{"compound": "HfO2", "space_group": "Pca21", "system": "Si on Hf's site next to interstitial H", "method": "DFT-HSE06", "(-/+) charge transition level above the VBM [eV]": 3.67, "(-/+) charge transition level below the CBM [eV]": 2.41}